With r2SCAN+rVV10, we obtain for Br-covered W(110) at a coverage of 3.5 Br atoms/nm², starting from the clean surface (surface area of 0.85 nm² per cell) (remark: from a provisional projection) a pre-modification mean ICOHP of the W-W back bonds that survive, at surface W that becomes bonded to 1 added Br of -2.60 eV and a ⟨ICOHP⟩ of intact W–W backbonds, after modification, surface W with 1 added Br of -2.50 eV.